Simulation summary

With SCAN, we obtain for BaGa$_{2}$B$_{2}$S$_{7}$ (No. 155) a calculated smallest direct gap of 2.139 eV.

With PET-MAD-S 1.6+D3(BJ) (machine-learned potential), we obtain for XeF4 (I4/m) a shear modulus (Hill average) of 6.01 GPa, a Young's modulus (Hill average) of 16.14 GPa, an elastic constant C11 of 40.34 GPa, an elastic constant C12 of 13.40 GPa, an elastic constant C13 of 7.57 GPa and an elastic constant C33 of 23.80 GPa.

With GGA-PBEsol, we obtain for Hf$_{2}$Ga$_{3}$ (No. 63) a density of states within about 0.2 eV of the Fermi level of 0.352 states/eV per atom.

With HSE, we obtain for Ti$_{2}$TaMoC$_{3}$ (No. 2) (-0.5% equibiaxial strain in (010)) a volume of 11.5 Å³ per atom.